r²SCAN gives Ti5Re3OsPd (P4/mmm) a heat of formation of -0.59 eV per atom.
r²SCAN predicts that Zr10ON10 (P1) has a heat of formation of -2.02 eV per atom.
Experimentally, CuSO4·H2O (P-1) has a formation enthalpy of -259.2 kcal/mol for CuSO4(H2O), or -1.249 eV/atom. r²SCAN predicts that CuSO4·H2O (P-1) has a heat of formation of -1.19 eV per atom.
r²SCAN predicts that Mn2GeC (P63/mmc) has a heat of formation of -0.07 eV per atom.